Simulation summary

Within GGA-PBEsol, NbMo2O3 (space group P4/mmm) is found to have a formation energy of -1.62 eV/atom.
NaTeOF5 (space group P1) was studied in HSE, where its calculated least direct gap equals 4.83 eV and its calculated band gap with spin-orbit coupling equals 4.83 eV.
Within r2SCAN+rVV10, W6MoSe6S8 (space group R3) is found to have a formation energy of -0.80 eV/atom.
Rb6PbBr8 (space group R-3) was studied in r2SCAN+rVV10, where its formation energy equals -1.79 eV/atom.
SrSi4O9 (space group P321) was studied in HSE, where its calculated least direct gap equals 6.62 eV and its calculated band gap with spin-orbit coupling equals 6.62 eV.
Na3SrTa4O12(301) surface (space group Im-3) was studied in r²SCAN, where its surface energy equals 1.48 J/m2.
ordered Sr0.25Ca0.75Se (space group R-3m) was studied in the study of doping limits (r2SCAN+rVV10, against HSE06's band edges), where its n-type doping limit below the conduction-band bottom equals -1.24 eV, its p-type doping limit above the valence-band top equals -0.58 eV and its higher doping limit equals -0.58 eV.
Within r²SCAN, BaVO2(AsO4) (space group P21/c) is found to have a calculated band gap of 3.03 eV.
Within r²SCAN, Ta48Ge15S (space group P1) is found to have a formation energy of -0.34 eV/atom.
Zr2B2C (space group R-3m) was studied in r²SCAN, where its volume equals 11.4 Å³/atom.
Within GGA-PBEsol, Ta3IrGe2C (space group Fd-3m) is found to have a shear modulus of 122 GPa and a Young's modulus of 314 GPa.
Within r²SCAN, Ni2O3 (space group R-3) is found to have a density of 6.14 g/cm³ and a cohesive energy of 4.65 eV/atom. When Ni2O3 (phase not stated) is measured, the density is 4.8 g/cm³.
Ni3B(120) surface (space group Pnma) (spin-restricted) was studied in r²SCAN, where its work function equals 4.79 eV.
Rh3Pt4As8P6 (space group P21/c) was studied in r²SCAN, where its formation energy equals -0.62 eV/atom.
tetragonal CsN3 was studied in r2SCAN+rVV10, where its shear modulus equals 4 GPa and its Young's modulus equals 12 GPa.
ZnScAlO4 (space group P2/m) was studied in HSE, where its calculated band gap equals 5.09 eV.